DFT results

Crystal  Theory  Remark  Exchange-mediated step-descent rate per path, 25 °C [s⁻¹]  Exchange-mediated step-descent rate per path, 100 °C [s⁻¹]  Exchange-mediated step-descent rate per path, 250 °C [s⁻¹]  Exchange-mediated step-descent rate per path, 400 °C [s⁻¹]
single manganese adatom at an A-type step, with its square microfacet, on Al(111)  transition-state theory on RPBE with r2SCAN+rVV10's prefactor  the same calculation in r2SCAN+rVV10 missed its lab check on barriers; the adatom is metastable, as it's lower once it enters or rearranges the surface; the prefactor is assumed, and may be tenfold off; only a scale, as the barrier is under 3 kT  2.1e+12  2.1e+12  2.1e+12  2.1e+12